Calculated properties

Formula & Symmetry & System & Theory & Remark & Magnetic moment per atom [μB/atom] \\
\hline
MgNiRuZr & F-43m & on the lattice of ZrRuNiIn & DFT-r2SCAN & - & 0.00 \\
AlAuFeTa & F-43m & - & LDA+SOC & not the ground state & 0.33 \\
NbW4TiC6 & P-6m2 & - & revTPSS & - & 0.04 \\
Au$_{2}$PtNi & P2/m & - & r²SCAN+rVV10 & - & 0.26 \\
Mg3MnFe2Pt6 & Cmmm & - & DFT-HSE06 & not the ground state; doubtful: the run may have ended in a false, metastable or unconverged electronic or spin state & 1.03 \\
Co$_{3}$Pt$_{2}$ & R-3m & - & optB88-vdW & - & 1.15 \\
Al$_{3}$Co$_{4}$Si & Im-3m & - & DFT (LDA) & - & 0.11 \\
Ni$_{7}$Ge & Fm-3m & +1.2% biaxial strain in the (001) plane & DFT-r2SCAN & - & 0.47 \\
MnSr$_{2}$O$_{3}$ & Immm & - & DFT-r2SCAN & - & 0.59 \\
PtCo$_{2}$Mn & P4/mmm & - & DFT-r2SCAN & - & 2.02 \\
Zr$_{2}$VS$_{6}$ & P-31m & - & PBEsol+SOC & - & 0.11 \\
OsCsF$_{6}$ & R-3m & - & SOGGA & - & 0.38 \\
CuSrF$_{4}$ & I4/mcm & - & DFT-r2SCAN & - & 0.17 \\
CrIn$_{2}$N$_{3}$ & C2/m & - & DFT-PBEsol & - & 0.00 \\
PtPdCr$_{6}$N$_{2}$ & Fm-3m & +6.75% shear strain between [001] and [110] & AM05 & - & 0.00 \\
MoLi$_{2}$NaF$_{6}$ & R-3 & +3% uniaxial strain along [0001], other dimensions held & optB88-vdW & - & 0.30 \\
RbGdO$_{2}$ & R-3m & - & DFT-PBEsol & - & 1.75 \\
InFeB2O6 & R-3 & -1% uniaxial strain along [11-20] & DFT-HSE06 & not the ground state & 0.50 \\
VWS3Se & P3m1, trigonal & under biaxial strain of +0.5% in the (0001) plane & HSE06+D3(BJ) & - & 0.17 \\
Fe2AlGe & P4/mmm & - & DFT (LDA) & - & 0.00 \\
YSmO$_{2}$Br$_{2}$ & Imma & +1% biaxial strain in the (001) plane & M05-2X & - & 0.83 \\
CuNiLa$_{2}$C & P4/mmm & on the lattice of La2NiZnC & DFT-HSE06 & - & 0.12 \\
Ni8Sn & I4/mmm & - & DFT-PBEsol & - & 0.26 \\
MgNi5 & Cmmm & - & DFT-PBEsol & - & 0.33 \\